DFT results

Calculations on an intermediate of the gas-phase ligand exchange MgCp2 + Al(CH3)3 → Mg(CH3)Cp + Al(CH3)2Cp (singlet, with both the old and the new bonds) with ωB97X-D3(BJ) yield a r(Mg–C) of the scissile bond of 2.41 angstrom, a Mg-C Mayer bond order (bond broken by the reaction) of 0.58, a r(Al–C) of the scissile bond of 2.04 angstrom, an Al-C Mayer bond order (bond broken by the reaction) of 0.78, a distance between the Mg and C atoms that become bonded in the reaction of 2.32 angstrom and a MBO of the Mg–C bond that forms in the reaction of 0.38.